{"formula": "trigonal Bi2Pt2ScBa", "sg": "P3m1, No. 156", "xc": "r2SCAN+rVV10", "ρ [g/cc]": 10.15, "formation energy ΔEcp relative to the most competing phases [meV/atom]": 107, "E_coh [eV atom⁻¹]": 4.89, "density of states at the Fermi level [per eV per atom]": 0.35}
{"formula": "orthorhombic CuZnC3N3", "sg": "Ima2, No. 46", "xc": "DFT (r2SCAN)", "ρ [g/cc]": 1.83, "formation energy ΔEcp relative to the most competing phases [meV/atom]": 322, "E_coh [eV atom⁻¹]": 5.08}